Calculated properties

Calculations on rhombohedral ordered SnS0.2Se0.8 (No. 166) with PET-OMat-S (machine-learned potential) (remark: without LO-TO splitting) yield a highest-frequency Γ mode without LO–TO splitting of 199 1/cm.